CsLaS₂ (cesium lanthanum sulfide) (R3̄m, rhombohedral), under biaxial strain of +0.8% in the (112̄0) plane by PBEsol -> lowest zone-center optical phonon frequency (negative if imaginary) 53.18 1/cm
Hf-Au compound HfAu₂ (I4/mmm, tetragonal), under an applied pressure of 3 GPa by SevenNet-l3i5 (machine-learned potential) -> lowest zone-center optical phonon frequency (negative if imaginary) 89.07 1/cm
V-Cr-Mo compound VCr₄Mo₂ (R3̄m, rhombohedral) by MACE-MPA-0 (machine-learned potential) -> lowest zone-center optical phonon frequency (negative if imaginary) 173.2 1/cm
Hg₃SnPb₂As₃Sb₃ (Cm, monoclinic) by PET-MAD-S 1.6 (machine-learned potential) -> lowest zone-center optical phonon frequency (negative if imaginary) 25.03 1/cm
Cu-Pt compound Cu₅Pt₃ (P4/mmm, tetragonal) by SevenNet-l3i5 (machine-learned potential) -> lowest zone-center optical phonon frequency (negative if imaginary) 76.69 1/cm
Ba₂Pt₂Au₂BiAsP₂ (P4mm, tetragonal) by MACE-MPA-0 (machine-learned potential) -> lowest zone-center optical phonon frequency (negative if imaginary) 26.91 1/cm
SrMn₂F₆ (strontium manganese fluoride) (P3̄1m, trigonal) by PBEsol -> lowest zone-center optical phonon frequency (negative if imaginary) 81.29 1/cm
Fe-Co-Pt compound Fe₃Co₃Pt₂ (Fmmm, orthorhombic) by SevenNet-l3i5 (machine-learned potential) -> lowest zone-center optical phonon frequency (negative if imaginary) -53.37 1/cm
Fe-Pt-Pd compound Fe₄PtPd (F4̄3m, cubic) by EAM (force field) -> lowest zone-center optical phonon frequency (negative if imaginary) 73.36 1/cm
In₃BiTe₄ (indium bismuth telluride) (I4/mmm, tetragonal) by PET-MAD-S 1.6 (machine-learned potential) -> lowest zone-center optical phonon frequency (negative if imaginary) 32.84 1/cm
Ba₂Pd₆GaAs (barium palladium gallium arsenide) (R3̄m, rhombohedral) by PET-OMat-S (machine-learned potential) -> lowest zone-center optical phonon frequency (negative if imaginary) 41.62 1/cm
Sc-Ga compound Sc₅Ga₃ (P4/mmm, tetragonal) by MACE-MPA-0 (machine-learned potential) (remark: doubtful: it relaxed to a cell whose proportions differ from the given one's by over 8%) -> lowest zone-center optical phonon frequency (negative if imaginary) 67.04 1/cm
Si (C2/m, monoclinic) by CHGNet 0.3.0 (machine-learned potential) -> lowest zone-center optical phonon frequency (negative if imaginary) 124.7 1/cm
MgCdZn₄O₆ (magnesium cadmium zinc oxide) (P3, trigonal) by MACE-MPA-0 (machine-learned potential) -> lowest zone-center optical phonon frequency (negative if imaginary) 83.03 1/cm
C₆H₈N₂O₂ (P2₁/c, monoclinic), under an applied pressure of 6 GPa by HSE06+D3(BJ) -> lowest zone-center optical phonon frequency (negative if imaginary) 78.55 1/cm
Sr₃Ga₂Cu₂O₅Se₂ (I4/mmm, tetragonal) by SevenNet-l3i5 (machine-learned potential) -> lowest zone-center optical phonon frequency (negative if imaginary) 48.51 1/cm
Li-Sc-Ru compound LiSc₄Ru₂ (R3̄m, rhombohedral) by HSE06 -> lowest zone-center optical phonon frequency (negative if imaginary) 95.04 1/cm
Ag₂MgSiSeTe₃ (Cm, monoclinic) by r²SCAN -> lowest zone-center optical phonon frequency (negative if imaginary) 35.68 1/cm
FePtP6 (C2/m) by PET-OMat-S (machine-learned potential) -> lowest zone-center optical phonon frequency (negative if imaginary) 139.9 1/cm
Rh-Al compound Rh₇Al (Fm3̄m, cubic) by GFN1-xTB (tight binding) -> lowest zone-center optical phonon frequency (negative if imaginary) 108.7 1/cm
Nb4PbC2 (R-3m) by PET-MAD-S 1.6 (machine-learned potential) -> lowest zone-center optical phonon frequency (negative if imaginary) 50.70 1/cm
CrWP₈ (chromium tungsten phosphide) (C2, monoclinic) by PET-OMat-S (machine-learned potential) -> lowest zone-center optical phonon frequency (negative if imaginary) 121.5 1/cm
Nb₆C (niobium carbide) (P3̄1m, trigonal) by MACE-MPA-0 (machine-learned potential) -> lowest zone-center optical phonon frequency (negative if imaginary) -30.85 1/cm
Ba₄AsO₆ (R3̄c, rhombohedral) by MACE-MPA-0 (machine-learned potential) -> lowest zone-center optical phonon frequency (negative if imaginary) -228.8 1/cm
Zn₂Hg₂SeTe₃ (Cm, monoclinic) by MACE-MPA-0 (machine-learned potential) -> lowest zone-center optical phonon frequency (negative if imaginary) 21.60 1/cm
CF₄ (C2/c, monoclinic), under an applied pressure of 2 GPa by vdW-DF-C09 -> lowest zone-center optical phonon frequency (negative if imaginary) 54.68 1/cm
Ti-Fe-Al compound TiFe₂Al (P4/mmm, tetragonal) by PET-OMat-S (machine-learned potential) -> lowest zone-center optical phonon frequency (negative if imaginary) 194.0 1/cm
Sc-Ni-Al compound Sc₂NiAl₃ (R3̄m, rhombohedral) by HSE06 -> lowest zone-center optical phonon frequency (negative if imaginary) 134.4 1/cm
Nb-Au-Cd compound Nb₂Au₄Cd₃ (P3̄m1, trigonal) by PET-MAD-S 1.6 (machine-learned potential) -> lowest zone-center optical phonon frequency (negative if imaginary) 48.27 1/cm
Sr-Cu-Ga compound SrCuGa (P6₃/mmc, hexagonal) by PBEsol -> lowest zone-center optical phonon frequency (negative if imaginary) 73.64 1/cm
Sc₄Po₃Te (Pm3̄m, cubic) by PBEsol -> lowest zone-center optical phonon frequency (negative if imaginary) -58.97 1/cm
Ti3Co13 (P-6m2) by EAM (force field) -> lowest zone-center optical phonon frequency (negative if imaginary) 87.21 1/cm